First-principles data

| Compound | Space group | Case | Theory | Remark | Log10 of the vacancies per host atom needed to trap half of the C (100 °C) | Log10 of the vacancies per host atom needed to trap half of the C (400 °C) | Log10 of the vacancies per host atom needed to trap half of the C (800 °C) |
|---|---|---|---|---|---|---|---|
| Pd2Si | P-62m | C trapped at a vacancy of Pd, the lowest of the inequivalent Pd sites | RPBE on rescaled r²SCAN geometries | not checked against measurements | -4.1 | -2.8 | -2.1 |
| NbSi2 | P6_222 | V_Nb–C complex | r²SCAN | not checked against measurements | -15.2 | -8.9 | -5.9 |